BaCF (space group C2/m); PET-MAD-S 1.6 (machine-learned potential); E_form: -2.19 eV per atom
FeIn3 intermetallic (space group P4_2/mnm); DFT-PBEsol; mean atomic volume: 20.4 Å3/atom
RbNaTeCl6 (space group P312), -3.6% uniaxial strain parallel to [1-100]; DFT-r2SCAN (remark: without LO-TO splitting); ω_max(Γ): 278 cm⁻¹
BaSrPdGa (space group R3m), at 4 GPa; PET-OMAD-S (machine-learned potential); lowest optical-branch frequency at the BZ center (negative for an imaginary mode): 65.54 cm⁻¹